the gas-phase dissociative electron attachment e⁻ + nPrSH → CH2CH2SH + CH3⁻ (parent molecule: 1-propanethiol) was studied in B2GP-PLYP-D3(BJ)//ωB97X-D3(BJ) (remark: not checked against measurements), where its thermodynamic threshold (T = 0 K) equals 3.70 eV.

Within r²SCAN+rVV10, polar orthorhombic (Pca21) ZrO2 with Ge on 6.25% of the cation sites ((001) film at +2% biaxial strain, one quasi-random Zr30Ge2O64 cell) (remark: not checked against measurements) is found to have an average low-frequency dielectric constant at constant strain of 29.4, a static dielectric constant normal to the film at fixed strain of 32.6, a direction-averaged optical permittivity of 4.97, a static dielectric constant along the long a axis at fixed strain of 21.0, a constant-strain static dielectric constant, b-axis component of 34.6 and an ε33^S (static, polar axis c) of 32.6.

Within r²SCAN+rVV10//rev-vdW-DF2, the reaction MoHO2Br* → MoO2Br* + H* on Mo(110) (remark: the same calculation in rev-vdW-DF2 missed its lab check) is found to have an activation energy from the adsorbed reactant of 0.43 eV.

Within scalar-relativistic Hartree-Fock, an isolated pair of neutral Li and Cu atoms (lowest electronic state found, spin-unrestricted) (remark: unlike r2SCAN's) is found to have an excess of α over β electrons at an interatomic distance of 0.6 Å of 2, an excess of α over β electrons at an interatomic distance of 0.7 Å of 2 and an excess of α over β electrons at an interatomic distance of 0.8 Å of 2.

dissociative electron capture by gaseous N2H4 to give N2H3 + H⁻ (parent molecule: hydrazine) was studied in CCSD(T)//ωB97X-D3(BJ) (remark: not checked against measurements), where its thermodynamic threshold (T = 0 K) equals 2.74 eV.

An O atom (bonded to 2 In and 2 Ga; 3.66 Å from the defect) at an O vacancy holding one H (charge +1; as H on metal; the missing O was bonded to 2 In, 1 Ga and 1 Zn; nearest metals Ga at 2.0 Å, Zn at 2.2 Å, In at 2.4 Å, In at 2.6 Å and In at 2.8 Å) in amorphous indium gallium zinc oxide with an atomic ratio of In:Ga:Zn = 4:1:1 was studied in r2SCAN meta-GGA (remark: such values missed their lab check; a learned potential made the glass), where its ¹⁷O QCC (C_Q) equals 2.74 MHz and its quadrupolar asymmetry equals 0.29.

Within PBEsol ΔSCF on r²SCAN+rVV10 geometries, a Si atom (in C4H12NSi; bonded to 2 H and N, and to Si of the surface) of the adsorbed product of the step Si-H* + SiH2(NEt2)2 → Si-SiH2(NEt2)* + HNEt2 on Si(100)-(2×1), with one H on each dimer atom (coverage 0.85 per nm²) (remark: not checked against measurements; the product may have lower forms) is found to have a core-level Si 2p3/2 binding-energy shift (relative to Si bonded to 2 H and 2 N in gaseous SiH2(NEt2)2) of -1.16 eV.

Ru on Al's site in V2AlC in P63/mmc was studied in r2SCAN meta-GGA, where its local magnetic moment on Ru equals 0.0 μB, its Ω_rel equals 0.4 Å3, its nearest Ru–V separation equals 2.73 Å and its nearest Ru–Al separation equals 2.79 Å.

Complex of one Sc atom on an Si site and one Si vacancy in orthorhombic ScSi (scandium silicide) in Cmcm, No. 63 was studied in RPBE (remark: the same calculation in r2SCAN missed its lab check on diffusion in compounds), where its defect formation energy (effective), E_f^eff, for the on-stoichiometry crystal at 300 °C equals 4.70 eV.

Within r2SCAN meta-GGA, monoclinic P21/c Hf0.5Zr0.5O2 with 3.12% cation-site Be doping and 1.56% of O sites vacant for charge compensation (coherent with the (001) plane of the polar phase at 0% biaxial strain, in its own most stable orientation, one SQS supercell (Zr16Hf15BeO63)) (remark: not checked against measurements) is found to have a shortest pseudocubic lattice parameter of 5.049 Å, a bpc (apc ≤ bpc ≤ cpc) of 5.261 Å and a pseudocubic long-axis length of 5.295 Å.

wurtzite-type ZnO with lithium substituted on 25% and gallium on 25% of the cation sites (cell and ions relaxed to zero stress, single Zn24Li12Ga12O48 SQS cell) was studied in r²SCAN+rVV10 (remark: this method missed its lab check), where its high-frequency dielectric constant perpendicular to the c axis equals 3.82 and its optical dielectric constant along the c-axis equals 3.89.

Within RPBE on r²SCAN geometries, substitutional Ag on the Cu site at the (111) extrinsic stacking fault in cubic Cu in Fm-3m, No. 225 (remark: not checked against measurements) is found to have a ΔE_seg (site adjacent to the fault plane, nearest position, negative = segregation favored) of -0.007 eV and an E_seg at the most stable site near the fault, negative for binding of -0.009 eV.

Within ωB97M-V//PBE0-D3(BJ), the gas-phase reaction CrCp2 + HF → CrCpF + CpH (remark: not checked against measurements; unsure, as CCSD(T) disagrees; a ground state's spin is unsure; the products need a change of spin; the barrier from the reactants' complex may be much higher) is found to have a one-step activation enthalpy at 298 K relative to the separated reactants of 97.8 kJ/mol, a Gibbs free energy of activation at 298 K and 1 bar (one step, relative to separated reactants) of 140 kJ/mol, a Gibbs free energy of activation at 500 K and 1 bar (one step, relative to separated reactants) of 169 kJ/mol and a Gibbs free energy of activation at 700 K and 1 bar (one step, relative to separated reactants) of 197 kJ/mol.

Within DD-PBE0 on HSE06 geometries, C on O's site next to Mg on Si's site in α-quartz SiO2 in P3221 (charge -1, spin 1/2, about C1 symmetry, nucleus: Mg with 3 O at 1.85 to 2.41 Å and 1 C at 2.06 Å, part of the defect, 2.06 Å from the atom with the most spin) is found to have a ²⁵Mg nuclear quadrupole coupling constant of 25.1 MHz and a Voronoi spin population of the atom of 0.003 electrons.

Within r2SCAN meta-GGA, SiGe (F-43m) at a substitutional Al doping level of 7.3×10²⁰ cm⁻³ (Si-site dopant fraction x = 3.12%) (ordered alloy supercell, periodic charge-neutral doping, pristine r2SCAN lattice constants) (remark: not checked against measurements) is found to have a mean Δa/a0 (free cell) of 0.109 %, a lattice strain Δa/a0 normalised by the number of dopant atoms per unit volume of 1.48 Å3 and a computed band gap change due to dopant-induced lattice strain alone of 0.005 eV.

the second intermediate in the aqueous cleavage of the Sn-O bond of Sn(OH)3-OIn(OH)2(H2O) (a cluster model of an oxide of In, Ga, Zn or Sn, such as IGZO or ITO) by HF2⁻ (3 further explicit waters, etchant at 1 mol/L, a path on which the metal first binds the new group; at this point: with the bond whole and a new group other than water on the metal) was studied in ωB97M-V/SMD//B3LYP-D4, where its WBI of the Sn–O bond to the leaving group equals 0.41, its IAO partial charge of the central Sn equals 2.01 e and its IAO-derived partial atomic charge on the O being displaced equals -0.87 e.

Within RPBE, Rh adatom (single) on Rh(111), top layer Rh_3Ir in composition (remark: the same calculation in r2SCAN+rVV10 missed its lab check on metal adatoms; the added element's arrangement is assumed) is found to have an adsorption energy relative to the free atom (negative = bound) of -3.872 eV.

Interstitial ruthenium in monoclinic ZrO2 (most stable configuration on the diffusion path) was studied in HSE06 hybrid DFT (remark: a rival form or path lies close; not checked against measurements), where its relaxation volume for q = +4, EF at the VBM equals 12.4 Å3 and its ΔV_rel (q = +4, EF = EC) equals 10.1 Å3.

Ta occupying a single Si vacancy 0.6 Å below the δ-Ni2Si(100) surface with Ni termination (unit cell with b < a < c) was studied in r²SCAN+rVV10 on rescaled rev-vdW-DF2 geometries (remark: the same calculation in rev-vdW-DF2 missed its lab check on pure metals; reference state: metastable, as a structure with a displaced host atom lies lower), where its energy change on moving the impurity to this site from an equivalent site 3.5 Å below the surface equals 0.07 eV.

Within optB88-vdW//rev-vdW-DF2, the reaction Ru(C6H6)(chd)* → Ru(cyclo[CCHCHCHCHCH])(chd)* + H* on Ru(0001) precovered with 10.1 H per nm² (1.59 nm² cell, chd: 1,3-cyclohexadiene) (remark: the same calculation in rev-vdW-DF2 missed its lab check on clean surfaces' barriers; the search may have missed a lower arrangement of the layer) is found to have an activation energy from the adsorbed reactant of 0.70 eV and a coverage-induced shift of the transition-state energy from its clean-surface value, both relative to the gas phase of 0.32 eV.

A neutral C atom on Si's site in clean Si(001)-2×1, calculated in a cell of four dimers (periodic cell with a 1.18 nm² cross section) was studied in r²SCAN+rVV10, where its Hirshfeld charge of the C atom (in the sixth atomic layer) equals -0.26 e and its Hirshfeld charge of the C atom (in the ninth atomic layer) equals -0.26 e.

An O atom (neighbours Ga at 1.82 Å (which has 4 O), Zn at 2.01 Å (4 O), In at 2.06 Å (4 O); 2.95 Å from the defect) at an O vacancy (charge +1; the missing O was bonded to 3 In and 1 Ga; nearest metals In at 2.1 Å, In at 2.2 Å, In at 2.3 Å, Ga at 2.3 Å and Ga at 3.3 Å) in amorphous InGaZnO4 was studied in LAK on r²SCAN geometries (remark: not checked against measurements; a learned potential made the glass; it may ionize in a larger cell; this form is never the stable one in HSE06), where its ¹⁷O a_iso equals -35.7 MHz, its ¹⁷O hyperfine tensor eigenvalue closest to zero equals -27.2 MHz, its principal ¹⁷O hyperfine coupling constant of intermediate magnitude equals -27.6 MHz and its ¹⁷O hyperfine coupling Azz (largest-magnitude principal value) equals -52.2 MHz.

Within r2SCAN meta-GGA, Pca2_1 Hf0.5Zr0.5O2:(La,Si) with 6.25% La and 3.12% Si on the cation sublattice and 1.56% charge-compensating V_O on the O sublattice (0 GPa, Zr15Hf14La2SiO63 quasirandom supercell, single configuration, single domain, 1-axis on the long axis, 3-axis on the polarization vector as defined from cubic fluorite) (remark: not checked against measurements) is found to have a stiffness matrix element C44 of 78 GPa, a stiffness matrix element C55 of 63 GPa and a stiffness matrix element C66 of 100 GPa.

A substitutional yttrium impurity at the beryllium site in bromellite (BeO) was studied in DD-RSH-CAM (remark: an unsure finite-size correction; the host's gap may be too wide; this method missed its lab check), where its charge-state transition level (3−/5−) referenced to the VBM equals 10.92 eV and its charge-state transition level (3−/5−) under the CBM equals 0.76 eV.

An inhibitor layer of methanesulfonic acid (bound by MeSO3H → CH3SO3* + ½ H2) on pristine TiN(100) (lateral cell area: 1.78 nm²) was studied in optB88-vdW//r²SCAN+rVV10 (remark: r2SCAN+rVV10 missed its lab check on layers' densities and losses), where its mean reaction energy of the molecules added between 0 and 0.6 per nm² equals -2.86 eV, its mean reaction energy of the molecules added between 0.6 and 1.1 per nm² equals -2.93 eV, its mean reaction energy of the molecules added between 1.1 and 1.7 per nm² equals -2.97 eV, its mean reaction energy of the molecules added between 1.7 and 2.2 per nm² equals -2.87 eV, its mean reaction energy of the molecules added between 2.2 and 3.4 per nm² equals -2.84 eV and its mean reaction energy of the molecules added between 3.4 and 3.9 per nm² equals -2.83 eV.

Within r2SCAN meta-GGA, the antipolar Pbca phase of HfO2 with Ba substituted on 3.12% of the cation sites and 1.56% of the O sites vacant for charge compensation (coherent with the (111) plane of the polar phase at 0% biaxial strain, in its own most stable orientation, one SQS supercell (Hf31BaO63)) (remark: not checked against measurements) is found to have a film energy relative to the polar orthorhombic phase (Pca2_1) film of -16.6 meV per formula unit.

The reaction Hf(NMe2)4 → C8H23HfN4* + H* (by C-H scission; Hf(NMe2)4 = tetrakis(dimethylamido)hafnium) at a full inhibitor layer of trimethoxy(phenyl)silane (bound by SiPh(OMe)3 → SiC9H13O3* + ½ H2; 1.3 per nm²), less one molecule per cell, on clean W(110) (1.48 nm² surface unit cell, gas-phase pressure of 10 Pa) was studied in transition-state theory on r²SCAN+rVV10 (remark: not checked against measurements; with estimated vibrations), where its Arrhenius activation energy of the reaction from the adsorbed state at 250 °C equals 0.31 eV, its log10 of the attempt frequency for reaction from the adsorbed state in s⁻¹ at 250 °C equals 13.1, its lg(k/s⁻¹) for the reaction starting from the adsorbed state, 250 °C equals 10.1, its log10 kr (reverse reaction, kr in s⁻¹) at 250 °C equals -2.1 and its log10 of the reaction probability per surface collision at 250 °C equals 0.0.

Interstitial lithium in alpha-Al2O3 (+1 charge state, excluding phonon scattering by free carriers, isotropic average) was studied in PBEsol (partly with r²SCAN force constants) + T-matrix and Boltzmann transport (remark: the same calculation in r2SCAN missed its lab check on dopants that give free carriers; the defect's scattering is probably a little low), where its defect concentration for a 10% reduction in lattice thermal conductivity at room temperature equals 1.4e+20 cm^-3.

Within PBEsol + Kubo-Greenwood, Si lattice sites left vacant at random in orthorhombic ZrSi2 (zirconium silicide) in Cmcm, No. 63 (4% of Si sites, equivalent to 2.9 per 100 total lattice sites, no thermal vibrations, isotropic average) (remark: not checked against measurements) is found to have a residual (zero-temperature) resistivity of 142 μΩ·cm and a ρ_res/c (c = defect concentration) of 48 μΩ cm per % of sites.

Within PBE0-D3(BJ)//ωB97X-D3(BJ), gaseous W(PF3) (name: (trifluorophosphine)tungsten) (remark: the triplet is spin-contaminated, so the true gap may differ much; a ground state's spin is unsure) is found to have a ΔE(quintet → triplet) excluding zero-point energy of 0.44 eV.

Within r²SCAN+rVV10, one chromium atom on free-standing monolayer 1H-MoS2 with oxygen in place of one sulfur of the upper face (remark: not checked against measurements; the path crosses beside the opening; assumes that the spin changes freely) is found to have an Eb(top→bottom) through the sheet, referenced to the landing site of 3.21 eV, an activation energy for passing through the sheet from below, starting from the landing site of 3.08 eV and an energy barrier for passing through the monolayer from its lowest-energy site of 3.24 eV.

Within PBEsol (partly with r²SCAN force constants) + T-matrix and Boltzmann transport, a substitutional phosphorus impurity at the aluminum site in 2H-AlN (net charge +2 per defect, number density 1 x 10^20/cm^3, scattering by free charge carriers excluded) (remark: the same calculation in r2SCAN missed its lab check on dopants that give free carriers; the defect's scattering is probably a little low) is found to have an in-plane (⊥ c) lattice thermal conductivity at room temperature of 243 W/mK and a κph(300 K) along c of 217 W/mK.